DFT results

* CrV₂S₄ (P-1): DFT-HSE06 (remark: doubtful) calculated energy band gap 0.22 eV
* CuSnO₂ (C2/m), -4.5% (010) biaxial strain, out-of-plane dimension fixed: PBEsol+DMFT calculated energy band gap 1.48 eV
* Zr₂Sn (P4/nmm), keeping the Zr₂Ge lattice: HSE12s calculated energy band gap 0.00 eV
* CoPd2PtTe6 (R-3): optB86b-vdW calculated energy band gap 0.00 eV
* Ba₃NaMg₄ (P4/mmm): HSE12s calculated energy band gap 0.00 eV
* Pb₂MgZnSe₄ (Pmmm), keeping the Pb₂CdZnSe₄ lattice: DFT-PBEsol calculated energy band gap 0.00 eV
* Ga₃Al₂P₄Sb (Imm2), (001) in-plane biaxial strain of +1.5%: SCAN calculated energy band gap 1.00 eV
* SrCuO₆I (P-31c): PBEsol+DMFT calculated energy band gap 2.49 eV
* WRh₂Al (P4/mmm), (100) in-plane biaxial strain of -1%: mTASK calculated energy band gap 0.00 eV
* Mo₅Pd (Cmmm): DFT-PBEsol calculated energy band gap 0.00 eV
* Bi2SbS2 (C2/m), +1.5% biaxial strain in the (001) plane: DFT-PBEsol calculated energy band gap 0.00 eV
* Nb₈Cr (I4/mmm): r2SCAN+rVV10 calculated energy band gap 0.00 eV